Mg₂Ir₂Si (space group No. 12), substitutional Ag on the Ir site (Ag_Ir), substituted fraction x = 1/12 by HSE → substitution energy 2.26 eV
Ti₅Ru₄Zn (space group No. 123), neutral Zn-on-Ti antisite (Zn_Ti) (site 3 of 3), vs. pure elements, 40 atoms/cell by HSE (remark: doubtful: it includes the strain energy of another functional's geometry) → formation energy 0.96 eV
Ca₃SiO (space group No. 74), substitutional Zr on the Ca site (Zr_Ca) (10-fold site), substituted fraction x = 1/18 by r²SCAN → lattice constant a 6.608 Å, lattice constant b 9.371 Å, lattice constant c 6.619 Å, mean distance from the doped site to its 2 nearest neighbours 2.216 Å, change in volume per atom -1.217 %
YCuSTe (space group No. 14), (010) face, d_slab = 3.7 Å by GGA-PBEsol → ionization potential 4.40 eV
Mg₃Ir₂RhGa₃ (space group No. 189) by GGA-PBEsol → volume 15.3 Å³/atom
SrEuAu₂Zn₄Ge₂ (space group No. 38) by rev-vdW-DF2+U (remark: doubtful: it includes the strain energy of another functional's geometry) → energy of mixing from EuAuZn2Ge and SrAuZn2Ge in the I4mm structure -0.405 meV/atom
Sr₃Cu₃Zn₈ (space group No. 71), substitutional Al on the Zn site (Al_Zn) (4-fold site), Al doping level: 12.5% by HSE → density of states within about 0.4 eV of the Fermi level 0.348 states/eV per atom
CuPbF₆ (space group No. 148), (11-20) face, d_slab = 10.8 Å by GGA-PBEsol → largest spin moment on one atom 0.717 μB
BaRuRhP2 (space group I-4m2) by BEEF-vdW → density of states within about 0.4 eV of the Fermi level 0.399 states/eV per atom
MgBiS2Br (space group C2/m), (100) surface, 6.3 Å film by vdW-DF-C09 → electron affinity 4.04 eV
MgZn₂S₃ (space group No. 31), substitutional P on the S site (P_S) (next to 1 Mg and 3 Zn), substituted fraction x = 1/12 by r²SCAN → lattice constant a 3.850 Å, lattice constant b 11.63 Å, lattice constant c 5.540 Å, mean distance from the doped site to its 4 nearest neighbours 2.376 Å, change in volume per atom 0.507 %
zinc-blende BeS, substitutional Mn on the Be site (Mn_Be), substituted fraction x = 1/27 by GGA-PBEsol → net spin moment of the cell 5 μB, largest spin moment on one atom 3.936 μB
Zr₂WTi₂C₅ (space group No. 166) by HSE → density of states within about 0.4 eV of the Fermi level 0.171 states/eV per atom
SrB₂PtO₆ (space group No. 148), substitutional Ge on the B site (Ge_B), substituted fraction x = 1/8 by MACE-MPA-0 (machine-learned potential) → substitution energy 2.41 eV
HfTaGe (space group No. 129), (001) face, d_slab = 7.4 Å by MGGAC → density of states within about 0.2 eV of the Fermi level 1.368 states/eV per atom
GaAl3As4 (space group R3m), Pb substituting for Al (site 4 of 6), 1 in 18 by r2SCAN+rVV10 (remark: doubtful) → net spin moment of the cell 0.246 μB, largest spin moment on one atom 0.027 μB
CaCu₂O₃ (space group No. 59) by HSE03 → density of states within about 0.4 eV of the Fermi level 0.212 states/eV per atom
Mn₂Ta₂O₇ (space group No. 12), substitutional P on the Ta site (P_Ta), substituted fraction x = 1/6 by r²SCAN (remark: not the ground state) → lattice constant a 6.553 Å, lattice constant b 8.902 Å, lattice constant c 5.291 Å, mean distance from the doped site to its 4 nearest neighbours 1.549 Å, change in volume per atom -2.798 %
La₂Au₄Ag₃ (space group No. 69), (001) face, d_slab = 21.7 Å by MACE-MPA-0 (machine-learned potential) → surface energy 0.70 J/m2
Eu₂GeAs₂ (space group No. 36) by HSE → magnetic moment 2.80 μB/atom
SnGeTe₂ (space group No. 5), neutral Te-on-Ge antisite (Te_Ge) (site 1 of 3), vs. pure elements, 36 atoms/cell by vdW-DF-C09 (remark: doubtful: it includes the strain energy of another functional's geometry) → formation energy 0.84 eV
In₄AgAu₃As₈ (space group No. 2) by PET-MAD-S 1.6 (machine-learned potential) (remark: doubtful: it relaxed to a cell whose proportions differ from the given one's by over 8%) → formation energy -0.10 eV/atom
MgPt₂Si₂ (space group No. 12), (100) face, d_slab = 9.9 Å by rVV10 → density of states within about 0.2 eV of the Fermi level 0.286 states/eV per atom
Hf₂PtS₄Se₂ (space group No. 156) by BEEF-vdW → calculated widest gap near the Fermi level 0.500 eV, calculated gap between filled and empty levels 0.500 eV